With r2SCAN, we obtain for Hf5Ti2Sn2N6 (space group P-6m2) a total magnetic moment per atom of 0.00 μ_B/atom.

Calculations on La4SeSI4 (space group R-3m) with optB86b-vdW yield a total magnetic moment per atom of 0.00 μ_B/atom.

Calculations on Y3Pd20Si6 (space group Fm-3m) with r2SCAN yield a total magnetic moment per atom of 0.00 μ_B/atom.

With PBEsol, we obtain for Mo2Pd (space group P21/m) a total magnetic moment per atom of 0.00 μ_B/atom.

With r2SCAN+rVV10, we obtain for CsNaAl2Te2S2 (space group C2/c) a total magnetic moment per atom of 0.00 μ_B/atom.

Calculations on orthorhombic bismuth niobate with HSE06 yield a total magnetic moment per atom of 0.00 μ_B/atom.

With r2SCAN, we obtain for LaMo6Se8 (space group R-3) (remark: the magnetic order is undecided) a total magnetic moment per atom of 0.05 μ_B/atom.

With r2SCAN, we obtain for Y6Hf5N9 (space group R3m) (remark: the magnetic order is undecided) a total magnetic moment per atom of 0.00 μ_B/atom.